Computed values

1. A15 Mo₃Ge: r2SCAN root-mean-square displacement of Mo along one axis at 0 K 0.031 Å, root-mean-square displacement of Ge along one axis at 0 K 0.036 Å
2. layered double perovskite Cs₄CdSb₂Cl₁₂: r2SCAN+rVV10 root-mean-square displacement of Cs along one axis at 0 K 0.055 Å, root-mean-square displacement of Cd along one axis at 0 K 0.043 Å, root-mean-square displacement of Sb along one axis at 0 K 0.042 Å, root-mean-square displacement of Cl along one axis at 0 K 0.073 Å
3. tetragonal SrCrF₄ (space group I4/mcm): r2SCAN+U root-mean-square displacement of Sr along one axis at 0 K 0.040 Å, root-mean-square displacement of Cr along one axis at 0 K 0.047 Å, root-mean-square displacement of F along one axis at 0 K 0.067 Å
4. orthorhombic InCrO₄ (space group Cmcm): r2SCAN+U root-mean-square displacement of In along one axis at 0 K 0.036 Å, root-mean-square displacement of Cr along one axis at 0 K 0.039 Å, root-mean-square displacement of O along one axis at 0 K 0.059 Å